Computed values

We ran DFT (r2SCAN) on B on Mg's site next to interstitial H in MgO in Fm-3m (charge +2, Cs symmetry, local vibrational mode: the 2nd highest of 7, mainly a stretch of O-B) and found that its fractional contribution of the defect's boron atom to the kinetic energy of the mode is 0.72, its fraction of the mode's kinetic energy on an O atom 1.40 Å from the defect's B (largest fraction among 3 such atoms) is 0.15, its proportion of the vibrational mode's kinetic energy carried by an O neighbour 1.40 Å away from the B of the defect (2nd greatest share of 3 such neighbours) is 0.03, its fractional contribution of the defect's hydrogen atom to the kinetic energy of the mode is 0.03, its fraction of the mode's kinetic energy on an O atom 1.40 Å from the defect's B (3rd largest fraction among 3 such atoms) is 0.03 and its tilt of the defect B atom's oscillation direction away from ⟨111⟩ is 24 deg. When gaseous [MoCp(CO)3]2 is calculated with ωB97M-V//PBE0-D3(BJ), the ground-state spin multiplicity is 1. When N at the coherent interface of Rh(111) with Ru(0001) (most stable interstitial site, one solute atom per 0.75 nm², matched at 1:1 surface cells, rotated by 0°, Ru strained by -0.6% and -0.6%) is calculated with DFT (r2SCAN) (remark: not checked against measurements; an idealized interface, with no sites tried inside the Ru), the solute binding energy relative to an interstitial site in bulk Rh, negative if bound is -0.14 eV. When an O atom (bonded to Ti of the surface) of adsorbed atomic O on bare TiN (100) substrate (at a coverage of 0.86/nm²) is calculated with r2SCAN ΔSCF on r2SCAN+rVV10 geometries (remark: its lab check passed, but had no case like this; a bond of the surface opens), the O 1s XPS peak position on a Fermi-referenced binding-energy scale calibrated with one measured line is 528.96 eV. When a surface N atom (bonded to 2 H, and to F of the adsorbate; donating an H bond to F, donating an H bond to N; 1.6 Å above the adsorbate-free surface's top heavy atom) beside reacted F2 (split into FH2N (with NH2 from the slab, with no bond to the surface) and F (on Si)) on β-Si3N4(0001) with 6.0 NH2 and 6.0 NH per nm² (coverage 0.67 per nm²) is calculated with PBEsol ΔSCF on r2SCAN+rVV10 geometries (remark: its lab check passed, but had no case like this; other products may be lower; less sure, as electrons probably drifted into a level that the hole pulls down), the N 1s XPS binding energy referred to the vacuum level of the surface before adsorption and calibrated to a single measured peak is 405.00 eV and the binding energy offset of the nitrogen 1s photoemission peak from the substrate's own peak is 4.45 eV. When the gas-phase dissociation SiH2(OMe2) → SiH2 + Me2O is calculated with B2GP-PLYP-D3(BJ)//ωB97X-D3(BJ) (remark: not checked against measurements), the BDE(0 K) is 0.84 eV. When Hf0.5Zr0.5O2 with vanadium on 12.5% of its cation sites and charge-compensating vacancies on 3.12% of its cation sites, in the polar orthorhombic Pca2_1 phase (cell and ions relaxed to zero stress, single Zr14Hf13V4O64 SQS cell) is calculated with r2SCAN+rVV10, the mass density is 7.470 g/cm^3 and the effective polar phonon frequency is 248 cm-1. When an O atom (of a hydroxyl; neighbours Zn at 1.99 Å (which has 4 O), In at 2.17 Å (5 O), In at 2.59 Å (6 O); H at 1.010 Å; 1.01 Å from the defect) at interstitial H (charge +1; as a hydroxyl; nearest metals Zn at 2.4 Å, In at 2.6 Å, In at 2.7 Å, Zn at 2.8 Å and Ga at 2.9 Å) in amorphous phase of In-Ga-Zn-O with 2:2:1 cation stoichiometry (1 eV smearing, energy calibration from the experimental ZnO peak position) is calculated with r2SCAN with a full core hole (remark: not checked against measurements; a learned potential made the glass), the O K-edge absorption intensity at the top of peak 1 of 3 (as a cross section) is 0.75 Mb, the cross section at the 2nd of 3 maxima in the O K-edge NEXAFS is 1.50 Mb and the σ_abs at the 3rd of 3 O K-edge peaks is 0.49 Mb. When the gas-phase reaction GePh4 → GePh3 + Ph is calculated with a collision-limit estimate on ωB97M(2)//PBE0-D3(BJ) (remark: not checked against measurements), the upper-limit estimate of log10(k∞ / s⁻¹) at T = 200 °C is -22.3, the upper-limit estimate of log10(k∞ / s⁻¹) at T = 300 °C is -14.8 and the upper-limit estimate of log10(k∞ / s⁻¹) at T = 400 °C is -9.5. When the complex formed by a C atom occupying an O lattice site and a H interstitial defect (C_O–H_i) in monoclinic hafnia in P21/c, monoclinic (at the O site with 4 Hf neighbors (average distance 2.20 Å), spin moment 1 μB in the -2 charge state and 0 μB in the -3 charge state) is calculated with DD-r2SCAN (remark: one charge is never the lowest (negative U); the pair isn't bound at some charges; such values missed their lab check), the vertical emission energy for radiative electron capture at charge state -2 is 1.86 eV and the vertical absorption energy for exciting an electron from the defect at charge -3 to the conduction band is 3.87 eV. When an O atom (bonded to 1 Ga and 2 Zn; 2.77 Å from the defect) at an O vacancy (charge +2; the missing O was bonded to 2 Ga and 1 Zn; nearest metals Ga at 2.1 Å, Zn at 2.2 Å, Ga at 2.6 Å, Zn at 3.0 Å and In at 3.2 Å) in InGaZnO4 in the amorphous phase is calculated with HSE06 on r2SCAN geometries (remark: such values missed their lab check; a learned potential made the glass), the ¹⁷O quadrupole coupling constant (C_Q) is 5.81 MHz. We ran hybrid DFT (HSE06) on a C atom occupying a Mo lattice site (C_Mo) in rhombohedral molybdenum disulphide and found that its zero-phonon transition energy for electron capture by the q = 0 defect is 0.94 eV, its Franck–Condon shift for electron capture at charge 0 is 0.10 eV, its luminescence band maximum for radiative capture of an electron by the defect with charge 0 is 0.84 eV and its PL FWHM (300 K, electron capture, initial charge 0) is 0.18 eV. We ran r2SCAN+rVV10//rev-vdW-DF2 on the reaction Ta((CH3)3CN)(CH3NCH2)(N(CH3)2)2* → Ta((CH3)3CN)(N(CH3)2)2* + CH3NCH2* on Al-terminated Al3Ta(110) (remark: this method puts whole depositions too far uphill) and found that its reaction energy at infinite separation of the adsorbed species is 0.33 eV. We ran DFT (r2SCAN) on an In atom (bonded to 6 O at 2.09 to 2.41 Å) in amorphous phase of In-Ga-Zn-O with 2:1:1 cation stoichiometry (sample 3, generated by quenching, no defect introduced) (remark: such values missed their lab check, which had only other elements; a learned potential made the glass; the sign means little, as η is near 1) and found that its ¹¹⁵In nuclear quadrupole coupling constant (C_Q) is -188 MHz and its ηQ is 0.93. We ran a collision-limit estimate on ωB97M-V//PBE0-D3(BJ) on the gas-phase reaction SbCl3(SMe2) → SbCl3 + Me2S (remark: not checked against measurements; at the collision or kT/h limit) and found that its upper-limit estimate of log10(k∞ / s⁻¹) at T = 200 °C is 13.0. We ran rev-vdW-DF2 on CH3N(C)CH2C(ads) on CoAl(110) with Al/Co termination (remark: this method missed its lab check) and found that its formation energy E_f with respect to gaseous CH4, NH3 and H2 is 3.82 eV. When cyclo[C(CH3)(SiH)CHCHCHCH] adsorbed on Sc/Si-terminated ScSi(010) (axes c < a < b) is calculated with rev-vdW-DF2 (remark: the program warned about an electronic state), the internal Si-H bond length of the adsorbate is 1.60 Å. We ran B2GP-PLYP-D3(BJ)//ωB97X-D3(BJ) on the gas-phase dissociation Mo(PhEt)(CO)2 → Mo(CO)2 + PhEt (PhEt: ethylbenzene) (remark: not checked against measurements; a ground state's spin is unsure) and found that its BDE(0 K) is 3.43 eV. When a C atom (in CH3O3S, which has no bond to the surface; bonded to 3 H and S) of reacted MeSO3H (split into CH3O3S (with no bond to the surface) and H (on O)) on α-Al2O3 (0001) (hydroxylated, bridging OH: 15.3 nm⁻²) (at a coverage of 0.73/nm²) is calculated with r2SCAN ΔSCF on r2SCAN+rVV10 geometries (remark: not checked against measurements; other products may be lower), the C 1s XPS chemical shift vs. gas-phase CH3SO3H (C bonded to 3 H and S) is -2.06 eV, the initial-state part of the C 1s shift (relative to C bonded to 3 H and S in gaseous MeSO3H) is -1.25 eV and the final-state (screening) part of the C 1s shift (relative to C bonded to 3 H and S in gaseous MeSO3H) is -0.81 eV. When the band of the torsion of OH bonded to Al (6 modes per cell) on AlN(10-10), with one OH on each top Al and one H on each top N (0.9 nm² cell) is calculated with r2SCAN+rVV10 (remark: less sure, as it couples to atoms that were held), the intensity-weighted mean harmonic frequency is 512 cm-1 and the harmonic wavenumber ν̃ of the deuterated analogue (D instead of H) is 375 cm-1. When the ligand transfer F* + Hhfac → hfac* + HF, which hands hfac to a top Mg atom (originally bonded to 5 F) on MgF2(110) (1.58 nm² cell) is calculated with HSE06-D3(BJ)//r2SCAN+rVV10 (remark: r2SCAN+rVV10 missed its lab check on barriers; a lower path may exist; the product has a lower form; the products lie above the transition state; the saddle covers only part of the step), the max_(i<j) (Ej − Ei) along the reaction path, including desorption is 1.54 eV. When the etch step (*CH2)SiF2(CH3) + HF(g) → *CH3 + SiF3(CH3)(g) (HF breaking the last Si-C back bond) on OH-terminated SiO2(101) (α-cristobalite, single silanols, 4.9 OH nm⁻²) (cell area 1.63 nm²) is calculated with r2SCAN+rVV10 (remark: not checked against measurements), the ΔE_ads prior to reaction (< 0 when bound) is -0.63 eV, the overall reaction energy (isolated reactants to isolated products) is -1.19 eV, the energy of the adsorbed products relative to the separated reactants is -1.55 eV and the desorption energy E_des of the volatile product is 0.37 eV. We ran ωB97M-V//ωB97X-D3(BJ) on dissociative electron capture by gaseous SeOBr2 to give SeBr2⁻ and atomic oxygen (remark: not checked against measurements) and found that its minimum energy thermochemically required for the reaction at 0 K is 0.92 eV. When the gas-phase dissociation Co(CO)(NO)(NCMe) → Co(CO)(NO) + MeCN (NCMe: acetonitrile) is calculated with r2SCAN-D4//ωB97X-D3(BJ) (remark: not checked against measurements), the BDE(0 K) is 1.39 eV.